Computed values

1. Al2Pt3Sc3 [P63/mcm, #193]: r²SCAN absorptive part ε2 of the interband dielectric function averaged from 800 to 2500 nm 34
2. NiSrBaO4 [I4mm, #107]: r²SCAN+U product of resistivity and electron mean free path along the least favourable axis 41.1 ×10⁻¹⁶ Ω m², transport spin polarization 100 %